First-principles data

GeAsSe (Pnna, no. 52) (biaxially strained by +3% in the (001) plane, cell otherwise fixed) was studied in r2SCAN+D3(BJ) (remark: without LO-TO splitting), where its top zone-centre optical mode equals 311 cm^-1.

Within DD-r2SCANH, BaAgO4 (P-1, no. 2) is found to have a calculated min. direct gap of 2.652 eV.

Ba2InTaO6 (Fm-3m, no. 225) was studied in r²SCAN, where its minimum optical phonon frequency ω_min at the Γ point (imaginary modes negative) equals 68.56 cm^-1, its average ε_∞ equals 4.343, its mean long-wavelength refractive index equals 2.084 and its Δn (n_e − n_o) equals 0.000.

wurtz-kesterite Ag2ZnSiS4 (-3% uniaxial deformation along [001], cell otherwise fixed) was studied in MACE-MPA-0 (machine-learned potential) (remark: without LO-TO splitting), where its top zone-centre optical mode equals 502 cm^-1.

Within HSE, ordered In0.4Ga0.6Sb (I-4m2, no. 119) is found to have a formation energy from the elements of -0.23 eV per atom.

Within GGA-PBEsol, NbSiC2 (R3m, no. 160) is found to have an elastic constant C13 of 110.9 GPa, an elastic constant C33 of 386.6 GPa, an elastic constant C44 of 37.47 GPa, a direction-averaged ω_p of 3.838 eV, a Drude plasma frequency for light polarized in the basal plane of 3.848 eV and a ħω_p,c of 3.818 eV.

Within r²SCAN, Ga2AlPAs2 (I-4m2, no. 119) is found to have a formation energy from the elements of -0.53 eV per atom.

ordered Cs0.25Rb0.5Na0.25F (Imm2, no. 44) was studied in PBE0, where its mean atomic volume equals 22.3 Å^3/atom.

Ca2Co3Ag (R-3m, no. 166) was studied in GGA-PBEsol, where its mean atomic volume equals 16.3 Å^3/atom.

Within r²SCAN, Sc4TiVNi6 (C2/m) is found to have a formation energy from the elements of -0.38 eV per atom.

Within PET-OMAD-S (machine-learned potential), Hf2TiPt9 (P-3m1, no. 164) is found to have a minimum optical phonon frequency ω_min at the Γ point (imaginary modes negative) of 72.87 cm^-1.

Ir2PtNi (I-4m2, no. 119) ((001) plane strained biaxially by -0.75%) was studied in r²SCAN, where its mean atomic volume equals 13.5 Å^3/atom.

Within HSE, wurtzite ZnS is found to have a calculated min. direct gap of 3.305 eV. In the lab, it shows a band gap of 3.91 eV (2H, 2 K, gap at Gamma).

Within MACE-MPA-0 (machine-learned potential), MgZr2Rh (P4mm, no. 99) is found to have a mean atomic volume of 19.6 Å^3/atom.

Within GW (G0W0 from r2SCAN), Be2PN3 (Cmc2_1, no. 36) is found to have a calculated min. direct gap of 6.902 eV.

TaNb2Mo5 (I4/mmm, no. 139) ((001) plane strained biaxially by -1.5%) was studied in HSE, where its near-Fermi-level density of states (DOS, window half-width ≈ 0.2 eV) equals 0.444 states/eV per atom, its E(ε) − E(0) equals 12.35 meV/atom and its mean in-plane stress σ_∥ (positive = tensile) equals -8.191 GPa.

Within MACE-MPA-0+D3(BJ) (machine-learned potential), ordered K0.5Na0.5SrBr3 (R3, no. 146) is found to have an elastic constant C44 of 8.26 GPa, a Poisson's ratio (Voigt–Reuss–Hill average) of 0.345, a longitudinal sound speed in the polycrystalline material of 2.910 km s⁻¹, a polycrystalline transverse sound velocity of 1.416 km s⁻¹ and an elastic Debye temperature θ_D of 143.8 K.

Within rVV10, BiSbSe3 (P2/m, no. 10) is found to have a formation energy from the elements of -0.32 eV per atom.

Zr2CrMn2Fe (C2/m, no. 12) was studied in rVV10 (remark: doubtful), where its calculated E_gap equals 0.00 eV.

Within DFT-LDA, As2S2Te (R3m, no. 160) is found to have a calculated min. direct gap of 0.681 eV.

MnAu2 (I4/mmm, no. 139) was studied in HSE, where its formation energy from the elements equals -0.34 eV per atom.

Within r²SCAN, Ag2Cu2TiS4 (I-42m, no. 121) is found to have a formation energy from the elements of -0.70 eV per atom.

Within HSE, Ga2AsSb (P-4m2) (+2.25% biaxial strain in the (001) plane) is found to have a calculated min. direct gap of 0.578 eV. Experiment gives unstrained GaAs0.5Sb0.5 (alloy, F-43m) a band gap of 0.81 eV.

B3N2P (Imm2, no. 44) ((100) plane strained biaxially by -1%) was studied in GFN1-xTB (tight binding), where its E(ε) − E(0) equals 3.525 meV/atom and its mean in-plane stress σ_∥ (positive = tensile) equals -7.374 GPa.